Compound & Space group & Case & Method & Remark & Maximum zone-center phonon frequency (no LO-TO splitting) [cm⁻¹] \\
\hline
gamma-TiAl & P4/mmm & +3.6% shear strain between [001] and [110] & PBEsol & without LO-TO splitting & 321 \\
L12 CrPt3 & - & - & AM05 & without LO-TO splitting & 209 \\
Ag2POF5 & #44 & - & r2SCAN & without LO-TO splitting & 948 \\
MgHg2SSe2 & #36 & - & PET-OMat-S (machine-learned potential) & without LO-TO splitting & 333 \\
AlB3P2Sb2 & Cmm2 & at 12 GPa & PET-MAD-S 1.6 (machine-learned potential) & without LO-TO splitting & 698 \\
KLi2F3 & #71 & -0.8% biaxial strain in the (010) plane & HSE06 & without LO-TO splitting & 486 \\
MnRh2Al3 & P4/mmm & +1% biaxial strain in the (110) plane & HSE06 & without LO-TO splitting & 388 \\
ReB2 & #194 & - & SevenNet-l3i5 (machine-learned potential) & without LO-TO splitting & 813 \\
Ni2AuAg & #225 & - & MACE-MPA-0 (machine-learned potential) & without LO-TO splitting & 175 \\
SrIn2I4 & #12 & at 4 GPa & PBEsol & without LO-TO splitting & 150 \\
Cs3Au2Br & #71 & - & r2SCAN & without LO-TO splitting & 77 \\
ω-Nb & P6/mmm & +3% uniaxial strain along [1-100] & EAM (force field) & without LO-TO splitting & 142 \\
CsRbHgF6 & #156 & - & PBEsol & without LO-TO splitting & 441 \\
Sc2InN3 & Immm & -1.6% biaxial strain in the (010) plane & r2SCAN & without LO-TO splitting & 595 \\
ordered Sn0.1Ge0.1Si0.8 & #160 & - & PET-MAD-S 1.6 (machine-learned potential) & without LO-TO splitting & 500 \\
La4Al3GaO12 & #2 & - & PBEsol & without LO-TO splitting & 741 \\